Computed values

* LaYCu2O4 in P-6m2, 2/2 SL: SevenNet-l3i5 (machine-learned potential) bulk modulus B0 107 GPa
* YIn2AlN4 in I-4: PBEsol bulk modulus B0 143 GPa
* Bi3AsS2Se4 in Cm: rVV10 bulk modulus B0 36 GPa
* RbScGeBr6 in P312: PET-OMat-S (machine-learned potential) bulk modulus B0 12 GPa
* Al2SSe2 in Imm2: PET-OMAD-S+D3(BJ) (machine-learned potential) bulk modulus B0 39 GPa
* HgY in Pm-3m: PBEsol bulk modulus B0 74 GPa
* InGaMgO4 in Imma: PET-OMat-S (machine-learned potential) bulk modulus B0 140 GPa
* Ca2PtAu3 in R-3m: PET-OMat-S (machine-learned potential) bulk modulus B0 92 GPa
* RuAl7 in P4/mmm: r²SCAN bulk modulus B0 120 GPa
* Ga4Al3N7 in R3m: PET-OMAD-S (machine-learned potential) bulk modulus B0 186 GPa
* Zn2InSb2 in P-3m1: PET-OMat-S (machine-learned potential) bulk modulus B0 40 GPa
* Au3Ag2Sn in R32: HSE06 bulk modulus B0 111 GPa